Calculated properties

Calculations on a neutral missing Ge atom in NaAuGe [Imm2, No. 44] (24-atom cell) with DFT (r2SCAN) yield a mean radial displacement of the defect's first coordination shell (positive outward) of 0.234 angstrom and a largest host-atom relaxation distance of 0.395 angstrom.
Calculations on a neutral Mo vacancy in Ta3W3Mo [Cm] (28-atom cell) with DFT (r2SCAN) (remark: doubtful: the result may have an error that comes from the set-up or the analysis) yield a mean radial displacement of the defect's first coordination shell (positive outward) of -0.025 angstrom.
Calculations on a neutral In vacancy in AuIn2Sn2Sb [R-3m] (24-atom cell) with DFT (PBEsol) yield a mean radial displacement of the defect's first coordination shell (positive outward) of -0.179 angstrom and a largest host-atom relaxation distance of 0.752 angstrom.
With DFT (r2SCAN), we obtain for a neutral Ca vacancy (13-fold site) in Ca3Mg4Ge4 [C2/m] (33-atom cell) a mean radial displacement of the defect's first coordination shell (positive outward) of -0.056 angstrom and a largest host-atom relaxation distance of 0.292 angstrom.
Calculations on a neutral missing Sn atom in Ni₃InSn₂ [P6/mmm, No. 191] (36-atom cell) with DFT (r2SCAN) yield a mean radial displacement of the defect's first coordination shell (positive outward) of 0.045 angstrom and a largest host-atom relaxation distance of 0.253 angstrom.
Calculations on a neutral missing Sn atom (4-fold site) in Sn₂Ge₃SiN₈ [R3m, No. 160] (28-atom cell) with DFT (r2SCAN) yield a mean radial displacement of the defect's first coordination shell (positive outward) of 0.054 angstrom and a largest host-atom relaxation distance of 0.110 angstrom.
Calculations on a neutral As vacancy (site 6 of 6) in InGaAl4As6 [Cm] (36-atom cell) with DFT (r2SCAN) yield a mean radial displacement of the defect's first coordination shell (positive outward) of -0.200 angstrom and a largest host-atom relaxation distance of 0.909 angstrom.
With r²SCAN+rVV10, we obtain for a neutral missing Se atom in Sn₂SSe [R3m, No. 160] (28-atom cell) a mean radial displacement of the defect's first coordination shell (positive outward) of 0.168 angstrom and a largest host-atom relaxation distance of 0.608 angstrom.
Calculations on a neutral In-on-Al antisite (site 1 of 2) in InGa₅Al₂Sb₈ [P1, No. 1] (32-atom cell) with DFT (r2SCAN) yield a mean radial displacement of the defect's first coordination shell (positive outward) of 0.109 angstrom and a largest host-atom relaxation distance of 0.131 angstrom.
Calculations on a neutral La-on-In antisite in La₂InSi₂ [P4/mbm, No. 127] (30-atom cell) with DFT (r2SCAN) yield a mean radial displacement of the defect's first coordination shell (positive outward) of -0.047 angstrom and a largest host-atom relaxation distance of 0.182 angstrom.
With DFT (r2SCAN), we obtain for a neutral Se-on-S antisite in Cd₄SSe₃ [Amm2, No. 38] (32-atom cell) a mean radial displacement of the defect's first coordination shell (positive outward) of 0.085 angstrom and a largest host-atom relaxation distance of 0.094 angstrom.
With DFT (r2SCAN), we obtain for a neutral Ag-on-Sn antisite in BaAgSn [P4/nmm, No. 129] (24-atom cell) a mean radial displacement of the defect's first coordination shell (positive outward) of 0.234 angstrom and a largest host-atom relaxation distance of 0.237 angstrom.